Computed values

Crystal; Space group; Method; Result
AlHf4N2S; P-6m2; r²SCAN; calculated band gap with spin-orbit coupling 0.00 eV
Sr3GeS4; Pmn21; r²SCAN; r2SCAN gap without the coupling 2.37 eV
Pa2AsON; P3m1; r²SCAN; "reflectance (450 nm) 35 %; reflectance (550 nm) 44 %; reflectance (633 nm) 33 %; reflectance (650 nm) 32 %"
RbCeTeSe; R3m; r2SCAN+rVV10; "electron density of states mass 19 m_e; effective density of conduction states at 300 K 2.1e+21 per cm³; distance to the next conduction band of its spin 0.00 eV; hole density of states mass 26 m_e; effective density of valence states at 300 K 3.4e+21 per cm³; distance to the next valence band of its spin 0.95 eV"
MgNi11; C2/m; r²SCAN; states at the Fermi level per eV per atom of its element (Ni 3d) 0.94
ZnGa8Al6; P-3; r²SCAN; "plasma frequency 6.54 eV; rms Fermi velocity 9.69 ×10⁵ m/s; resistivity times mean free path 11.9 ×10⁻¹⁶ Ω m²; lowest plasma frequency 5.86 eV; highest plasma frequency 7.72 eV; resistivity times mean free path along best axis 8.99 ×10⁻¹⁶ Ω m²"
TlB3O5; C2/c; r²SCAN; "electrons per atom (filled shells, Tl 6s) 1.8; band centre from the valence band top (filled shells, Tl 6s) -2.65 eV; electrons per atom (filled shells, Tl 6p) 0.6; band centre from the valence band top (filled shells, Tl 6p) -3.03 eV; electrons per atom (filled shells, B 2p) 1.1; band centre from the valence band top (filled shells, B 2p) -5.88 eV"
SrCuSn3; I4mm; r²SCAN; "unscreened plasma energy of free electrons 5.11 eV; least unscreened plasma energy over polarisations 2.28 eV; lowest plasmon 12.37 eV; sunlight absorbed by an opaque piece 37 %; daylight through a 10 nm film 18 %; width of hyperbolic range 0.00 eV"